crystal & case & theory & d(H-P) of the new bond, product [Å] & d(C-In) of the new bond, product [Å] \\
\hline
otherwise adsorbate-free InP(110) surface & reaction CH3* → CH2* + H* (decomposition of an adsorbed fragment; the group's H moves to a surface P atom that is three or more bonds from its site, and its C atom bonds to a surface In atom that is two bonds from its site) at two bonded surface atoms (In-CH3 and P-H), in-plane supercell area 1.47 nm² & r2SCAN+rVV10 & 1.41 & 2.27 \\